First-principles data

the RPA on the volume (on PBEsol's orbitals) gives tetragonal Li2MgTiO4 in P4122 a volume by the RPA of 8.92 Å³ per atom.